At the r2SCAN+rVV10 level, Cs5RbCl6 [C2/m] shows a mean atoms-in-molecules (AIM) basin volume for Cs of 39.7 Å³, a mean atoms-in-molecules (AIM) basin volume for Rb of 29.9 Å³ and a mean atoms-in-molecules (AIM) basin volume for Cl of 39.7 Å³. According to r2SCAN, Zr2NbRu3 [Cmmm] has a shear elastic modulus of 74.2 GPa, a Young's modulus of elasticity of 199 GPa, a Poisson's ratio of 0.34, a crystallographic density Dx of 9.56 g/cm^3, an incompressibility K of 209 GPa and a Ranganathan–Ostoja-Starzewski anisotropy index of 0.05. At the r2SCAN+rVV10 level, Li2Pb3Cl8 [C2/m] shows a m*h (15° off [10−1]) of 0.85 m_e, a hole effective mass along b of 3.2 m_e and a m*h (18° off [101]) of 3.4 m_e. At the r2SCAN+rVV10 level, monoclinic Sn2AuGeTe4 [P2/m, No. 10] shows an electric field gradient Vzz at Ge of -1.22 ×10²¹ V/m², an asymmetry parameter η of the Ge EFG tensor of 0.29, a Ge NQCC (absolute value) of 5.80 MHz and a highest NQR transition frequency for Ge of 0.960 MHz. According to r2SCAN+U+rVV10 shifted to the HSE06 gap, CuNi2Br6 [P-1] has a refractive index in the long-wavelength limit of 2.15, an optical dielectric constant of 4.61, an optical constant n at 589 nm of 2.43, a birefringence in the long-wavelength limit of 0.227, a birefringence (λ = 589 nm) of 0.358 and a direct absorption onset at α = 1 μm⁻¹ of 2.06 eV. At the r2SCAN+rVV10 level, monoclinic C7H17NO2Si [P2_1, No. 4] shows a minimum nitrogen–hydrogen bond distance d_min of 1.03 Å, a minimum hydrogen–carbon bond distance d_min of 1.09 Å, a minimum carbon–oxygen bond distance d_min of 1.25 Å, a minimum nitrogen–carbon bond distance d_min of 1.51 Å and a minimum silicon–carbon bond distance d_min of 1.87 Å. At the r2SCAN level, monoclinic MgZr5N6 (magnesium zirconium nitride) [C2/m, No. 12] shows an elastic constant C44 of 173 GPa, an elastic constant C55 of 177 GPa, an elastic constant C66 of 163 GPa, an elastic constant C15 of -21.2 GPa, an elastic constant C25 of 21.6 GPa and an elastic constant C35 of -0.6 GPa. At the r2SCAN level, Sc3TeSe2 [Immm] shows a shear elastic modulus of 39.5 GPa, a Young's modulus of elasticity of 102 GPa, a Poisson's ratio of 0.29, a crystallographic density Dx of 5.26 g/cm^3, an incompressibility K of 78.8 GPa and a Ranganathan–Ostoja-Starzewski anisotropy index of 2.0.